Calculated properties

Calculations on the gas-phase ligand exchange Mo(CH2CHCH2)Cp(CO)2 + AlH3 → MoH(CH2CHCH2)(CO)2 + AlH2Cp with ωB97X-D3(BJ) yield a ΔS of reaction at 1 bar and 298 K of 60.3 J/(mol K) and a vibrational zero-point term in ΔrH of -2.3 kJ mol⁻¹.

With HSE06 on r2SCAN+rVV10 geometries, we obtain for bilayer 3R-WS2 with stacking sequence AbA-BcB from bottom to top (anion sites in capitals, lowest plane first, at a biaxial strain of +1%) (remark: not checked against measurements) a calculated bandgap energy of 1.64 eV.